DFT results

Ir3Pt [R-3m], (11-20) surface, 6.8 Å film by HSE03 => DOS within ~0.2 eV of EF 0.967 states/eV per atom
La₃Pd₄Ge₄ [C2/m, No. 12], Bi(Ge) (5-fold site), 1 in 12 by GGA-PBEsol => substitution energy 0.80 eV
CeAl₂Ge₂ [P-3m1, No. 164] by HSEsol (remark: doubtful: the cells may be in different spin or electronic states, so their differences needn't come from the stated change) => DOS within ~0.4 eV of EF 0.601 states/eV per atom, spin polarization around the Fermi energy 58.41 %, largest local spin magnetic moment μ_spin 1.028 μ_B
KSmPdO₃ [C2/m, No. 12] by GGA-PBEsol => formation energy from the elements -1.92 eV/atom
SrPt₂CuGa (1 0 0) [I-4m2, No. 119], 6.3 Å film by HISS => computed electronic band gap 0.00 eV
Ti₂Au₃ (1 0 0) [P4/nmm, No. 129], 10.1 Å film by r²SCAN (remark: doubtful: it includes the strain energy of another functional's geometry) => E_surf 1.90 J/m²
SrMg₂Pt [R3m, No. 160], In(Mg) (site 2 of 2), 25% In by MS-B86bl => DOS within ~0.4 eV of EF 0.530 states/eV per atom
Nb₈Rh [I4/mmm, No. 139] by PET-MAD-S 1.6 (machine-learned potential) => lowest zone-centre optic mode frequency (negative when imaginary) 108.0 cm⁻¹